Within PBE+D3, Cu2ZnSnS4 in I-42m is found to have a calculated largest energy gap near the Fermi level of 0.477 eV and a calculated HOMO-LUMO gap of 0.000 eV. Within GGA-PBE, P_O (site 3 of 4) in monoclinic CsHSO4 (1-in-16 replacement) is found to have a cell parameter a of 8.538 angstrom, a b-axis length of 6.169 angstrom, a cell length c of 11.54 angstrom, an average distance from the dopant site to its 2 nearest neighbors of 2.087 angstrom and a relative variation of the volume per atom of 7.919 %. W substituting for Ti in CrTiCN in R3m (under +2% of biaxial strain in the (0001) plane, 25% W) was studied in PW91 (remark: not the ground state), where its total spin moment m_s of the cell equals 7.662 μB and its highest spin magnetic moment among all atomic sites equals 1.959 μB. Within PBE+D3(BJ), v_Se^{×} (site 4 of 8) in MoTa3Se8 in P1 (simulation box of 24 atoms) (remark: doubtful) is found to have a N(E) within ~0.4 eV of E_F of 0.420 states/eV per atom.